According to r²SCAN+rVV10, PtSSe (P-3m1) has a density of states N(E) averaged over approximately EF ± 0.4 eV of 0.117 states/eV per atom.
At the r²SCAN level, the (10-10) surface of In5AlAs6 (P31m) (12.7 Å film) shows a theoretical VBM–CBM gap of 1.21 eV.
At the GGA-PBEsol level, Sr3AsSb (Pmmn) shows a harmonic mean of the directional hole effective masses of 0.807 m₀, a shear modulus (VRH average) of 20.76 GPa, an aggregate Young's modulus Y (VRH) of 52.00 GPa, a Poisson's ratio (Hill) of 0.253, a vL (polycrystal) of 3.767 km s⁻¹ and a transverse sound velocity vt of the polycrystalline aggregate of 2.167 km s⁻¹.
According to HISS, Co3Zn (11-20) (R-3m) (film thickness 6.3 Å) (remark: doubtful: the run may have ended in a false, metastable or unconverged electronic or spin state) has a density of states N(E) averaged over approximately EF ± 0.2 eV of 0.148 states/eV per atom, an electron spin polarization in an energy window around EF of 78.81 % and a largest local magnetic moment (spin contribution) of 2.267 μ_B.
At the HSE level, the (010) surface of MnPt6Zn5 (Cmmm) (18.1 Å film) (remark: not the ground state) shows a work function φ of 4.58 eV.
According to PET-OMat-S (machine-learned potential), vanadium substituting for Ti (site 3 of 3) in Ti3Ta2NbRu6 (Fmm2) (1 of 6 replaced) has a substitution energy of 1.16 eV.
According to GGA-PBEsol, the (010) surface of VHf2NbC4 (C2/m) (6.3 Å film) has a work function φ of 3.67 eV.
According to rVV10, Al3GaGe4Se4 (Pm) has a theoretical VBM–CBM gap of 0.22 eV.
According to GGA-PBEsol, Pt2Pd8Bi (100) (C2/m) (film thickness 13.8 Å) has a work function φ of 5.22 eV.
According to SOGGA11, Sc2AgAuSn2S8 (Imm2) has an E_f of -0.78 eV/atom.
According to PET-OMAD-S (machine-learned potential), barium chromate(VI) (BaCrO4) (I41/amd) has a single-crystal elastic constant C11 of 88.53 GPa, a single-crystal elastic constant C12 of 14.85 GPa, a single-crystal elastic constant C13 of 32.93 GPa, a single-crystal elastic constant C33 of 156.4 GPa and a single-crystal elastic constant C44 of 14.07 GPa.
At the SCAN level, As substituting for Si (next to 2 Nb, 4 Pd and 3 Ti) in TiNbPd2Si2 (Pmn21) (x_As = 25%) (remark: doubtful: the average over energy may be far from the value at the Fermi level itself, and can even change the other way) shows a density of states N(E) averaged over approximately EF ± 0.4 eV of 0.566 states/eV per atom.
At the r²SCAN+D3(BJ) level, a nanosheet of Ta3CSe3 (R-3) (1 ML) shows a theoretical VBM–CBM gap of 0.00 eV.
According to EAM (force field), WFe5Al4 (101) (P4/mmm) (film thickness 11.3 Å) has a specific surface energy of 1.75 J m-2.
According to GGA-PBEsol, a (100) film of Ti2Pd2In (about 11 Å thick (on the ordered crystal's own axes), with Ag for the outermost Pd) (remark: doubtful: the cells may be in different spin or electronic states, so their differences needn't come from the stated change) has a work function φ of 3.89 eV.
At the r²SCAN level, Fr3Y2LuS6 (C2/m) (remark: doubtful) shows an average electron effective mass of 0.46 m₀.